1. a 2-atom Ta cluster on θ-TaN(0001), with a full layer of NH in the places of the next N, lowest form found, including any reaction with the surface: GGA-PBEsol (remark: it reacts with the surface, and a lower structure may well be missing; an idealized termination) minimum Ta–Ta distance within the cluster 3.04 angstrom, shortest bond length to surface H 1.82 angstrom, net Bader charge of the cluster 4.14 e, Σm_Hirshfeld over the cluster atoms (spin only) 0.0 Bohr magnetons, adhesion energy from a single-point free-cluster reference at the supported geometry (positive if bound) 15.87 eV
2. niobium disilicide (NbSi₂) [P6₂22, No. 180], free-standing (0001) nanofilm (thickness 0.66 nm), 3 monolayers, 300 K, transport along [101̄0]: PBEsol on rescaled r2SCAN geometries (remark: not checked against measurements) width-normalized ballistic conductance 5.06 G₀/nm, Sharvin conductance per unit cross section GSh/A 0.597 ×10¹⁵ S/m², ballistic G/A as a fraction of the bulk value 1.71, fraction of bulk conductivity at the same constant scattering time 1.48
3. AlN [P63mc], wurtzite structure, in compression along [2-1-10], other stresses relaxed: r²SCAN (remark: past the first instability in r2SCAN) strain energy at 28% compressive strain 1758.7 meV per atom, strain energy at 29% compressive strain 1943.2 meV per atom, strain energy at 29.5% compressive strain 2036.9 meV per atom, strain energy at 30% compressive strain 2127.6 meV per atom
4. amorphous In-Zn oxide (In:Zn = 2:1), O atom (bonded to 4 In; 1.65 Å from the defect) at an O vacancy (charge +2; the missing O was bonded to 4 In; nearest metals In at 2.0 Å, In at 2.1 Å, In at 2.3 Å, In at 2.6 Å and In at 3.4 Å): LAK on r2SCAN geometries (remark: such values missed their lab check; a learned potential made the glass) ¹⁷O quadrupolar coupling constant C_Q 2.25 MHz
5. Cl on O's site in amorphous InGaZnO4 of low density (5.53 g/cm³), at an O site originally bonded to Zn at 2.07 Å, In at 2.09 Å, In at 2.15 Å, Zn at 2.17 Å: r²SCAN (remark: a learned potential made the glass; not checked against measurements; one site in one model) ΔE_rxn of O vacancy filling (½Cl₂ reference, charge 0 → +1, EF = EC, negative when favored) -2.05 eV, ΔE_rxn of O vacancy filling (½Cl₂ reference, charge +2 → +1, EF = EC, negative when favored) -1.77 eV
6. the reaction SiFI* → SiI* + F* on Ni/Si-terminated NiSi(111): RPBE//rev-vdW-DF2 (remark: not checked against measurements; the surface itself rearranges; an adsorbate has partly split) energy change of the surface reaction, each species adsorbed on its own -0.89 eV
7. aqueous equilibrium [Ce(H2O)8]³⁺ + NO3⁻ ⇌ [Ce(NO3)(H2O)8]²⁺, ligand, in any protonation state: nitrate: r2SCAN-D4/SMD//B3LYP-D4 with no outer waters (remark: the same calculation in ωB97M-V/SMD missed its lab check; the method's mean absolute error on like measurements is 8.8 log units; Ce's f orbital was held fixed, which can move it by several kJ/mol) log stability constant (log₁₀ K) at 25 °C 1.7
8. amorphous SiO2 with 4.1 F per nm², reaction F* + RuO4 → RuO4F* (bound by one of its O in the place of that F), 1.45 nm² cell, gas at 10 Pa: transition-state theory on HSE06-D3(BJ)//r2SCAN+rVV10 (remark: r2SCAN+rVV10 missed its lab check on sticking probabilities; one patch of a glass that a learned potential made; the product can fall back, so it assumes a further step that takes 1 s; the product is barely a minimum; the saddle may be that of another motion; the slab has a lower form; with estimated vibrations) log10(net TOF / s⁻¹) at 150 °C, without competing reactions -26.9, log10(net TOF / s⁻¹) at 250 °C, without competing reactions -24.1, log10(net TOF / s⁻¹) at 350 °C, without competing reactions -22.3, log10(net TOF / s⁻¹) at 450 °C, without competing reactions -20.9
9. amorphous Ta3N5, reaction Ta-N + H2O → Ta-OH + H-N of one molecule with one Ta-N bond, lowest found in a search over such bonds: r2SCAN on r2SCAN+rVV10 geometries (remark: the same calculation in r2SCAN+rVV10 missed its lab check on reaction energies; a learned potential made the glass; the search is unsure in glasses with a metal; the attacked bond doesn't fully break) energy of reaction from the separated gas molecule and glass, negative when energetically favored -1.29 eV
10. Si(nPr)(OMe)3 adsorbed on Si0.5Ge0.5(100)-(2×1), with one H on each dimer atom, adsorbed without dissociation, 0.41/nm²: HSE06-D3//r2SCAN+rVV10 (remark: not checked against measurements; one random arrangement of the alloy) E_ads (negative for stable adsorption) -0.61 eV
11. monoclinic ZrO2 [P21/c], interstitial C, charge +1, spin 1/2, about C1 symmetry, nucleus: O with 3 Zr at 2.02 to 2.13 Å, 2.56 Å from the atom with the most spin: HSE (remark: this charge is never the stable one) ¹⁷O HFC principal value Aii (lowest in magnitude) -4.84 MHz, ¹⁷O HFC principal value Aii (second largest in magnitude) -5.29 MHz, oxygen-17 hyperfine interaction tensor eigenvalue farthest from zero -11.9 MHz, core spin-polarisation contribution to A_iso(¹⁷O) 1.63 MHz
12. ordered Hf₀.₅Zr₀.₅O₂ [P1̄, No. 2], La_Zr, ordered phase of the alloy: r2SCAN with HSE06 band edges + a polaron self-interaction correction (remark: a charge may not be stable; such peaks were too low in GaN; this method missed its lab check on levels) luminescence band maximum for radiative capture of an electron by the defect with charge 0 3.15 eV
13. tetragonal (P42/nmc) ZrO2 with Sc on 6.25% of the cation sites and compensating vacancies on 1.56% of the O sites, stress-free, one quasi-random Zr30Sc2O63 cell: r2SCAN+rVV10 (remark: this method missed its lab check) relative energy (polar Pca2_1 phase = 0) 9.7 meV per formula unit
14. gaseous HfCpMe, name: (cyclopentadienyl)(methyl)hafnium: ωB97X-D3(BJ) shortest central atom–ligand distance d(Hf–C) 2.225 angstrom, longest centre–ligand distance r_max(Hf–C) 2.545 angstrom, C–Hf–Ct angle (Ct = cyclopentadienyl centroid) 178 °
15. adsorbate-free Ge(100) with buckled Ge-Ge dimers in a p(2×2) arrangement, N atom (bonded to 2 C and Si, and to Ge of the surface) of intact adsorbed SiMe3(NMe2), at a coverage of 0.78/nm²: HSE06 ΔSCF on r2SCAN+rVV10 geometries (remark: its lab check passed, but had no case like this) N 1s binding energy (referenced to the vacuum level of the adsorbate-free surface, calibrated to one measured line) 404.63 eV
16. β-trisilicon tetranitride [P6₃/m, No. 176], Mg_Si-O_N pair, charge 0, spin 1/2, on the N site with 3 Si at a mean 1.74 Å, about C1 symmetry, nucleus: N with 3 Si at 1.74 to 1.76 Å, 2.79 Å from the atom with the most spin: DD-PBE0 on HSE06 geometries isotropic hyperfine parameter A_iso of ¹⁴N 6.92 MHz, b(¹⁴N) in A∥ = a + 2b 4.54 MHz, ¹⁴N nuclear quadrupole coupling constant -1.57 MHz, site spin magnetisation (Voronoi-cell integration) 0.078 electrons
17. the reaction MoO(NH3)Cl4* → MoOCl4* + NH3* on Mo/N-terminated β-Mo2N(001): r2SCAN+rVV10//rev-vdW-DF2 (remark: this method puts whole depositions too far uphill; the program warned about an electronic state) energy change of the surface reaction, each species adsorbed on its own -1.55 eV
18. clean RuO₂(110) surface, aniline adsorbed, at a gas pressure of 10 Pa, in a 1.18 nm² simulation cell: transition-state theory on r2SCAN+rVV10 (remark: r2SCAN+rVV10's magnetism here may be an artefact) lg θeq for molecular adsorption at 250 °C, with no reactions considered 0.0
19. polar orthorhombic (Pca21) HfO2 with Al on 6.25% of the cation sites and compensating vacancies on 1.56% of the O sites, with the dopants filling adjacent cation planes in turn, normal to the polar phase's b axis, stress-free, Hf30Al2O63 cell, single domain, axis 1 the long one and 3 along the polarization as counted from fluorite: DFT-LDA (remark: not checked against measurements) piezoelectric strain coefficient d33 -2.8 pm/V, piezoelectric strain coefficient d31 -3.1 pm/V, piezoelectric strain coefficient d32 -1.7 pm/V, piezoelectric strain coefficient d15 -2.5 pm/V, piezoelectric strain coefficient d24 9.0 pm/V, d33,f (clamped film, along c) -4.17 pm/V
20. the aqueous cleavage of the Si-H bond of SiF3-H by water, 3 further explicit waters, in pure water, associative path: PBE0-D3(BJ)/SMD//B3LYP-D4 (remark: this method missed its lab check; no saddle was found, so a constrained structure stands in for it; in ωB97M-V/SMD it lies below a neighboring minimum, so is no barrier from that side) free energy of the Si–O bond-forming transition state TS1 relative to the isolated reactants at 25 °C 23.9 kJ mol⁻¹
21. tantalum heminitride (Ta₂N) [P3̄m1, No. 164], Cu randomly substituted for Ta, 3.0 defects per 100 lattice sites, i.e. 5% of the Ta sublattice: LDA on PBEsol geometries electronic density of states at the Fermi energy, N(EF) 0.39 states/(eV atom)
22. ordered Sc₀.₁₂₅Al₀.₈₇₅N [Cm, No. 8], As_Al, ordered-alloy cell, site 2a, N coordination number 4, mean interatomic distance to these N atoms 1.91 Å: HSE shortest As–N separation, defect charge -4 2.06 angstrom, displacement of As from the lattice site in charge state -4 0.94 angstrom
23. dissociation of Co(CH₃CH(CH₃)NCHCNCH(CH₃)CH₃)* into Co* and CH₃CH(CH₃)NCHCNCH(CH₃)CH₃* on Si-terminated CoSi₂(111): optB88-vdW//rev-vdW-DF2 (remark: this method puts whole depositions too far uphill) energy change of the surface reaction, each species adsorbed on its own 0.17 eV
24. diamond cubic elemental silicon [Fd3̄m, No. 227], Au_Si-Fᵢ pair, charge 0, spin 1, about Cs symmetry, nucleus: Si with 4 Si at 2.35 to 2.37 Å, 3.83 Å from the atom with the most spin, mean of 2 alike: DD-PBE0 on HSE06 geometries (remark: the ground state is unsure; the isotropic part lacks core polarization) isotropic ²⁹Si hyperfine parameter A_iso -11.6 MHz, anisotropic HF interaction constant b for ²⁹Si (defined by A∥ = a + 2b) -0.26 MHz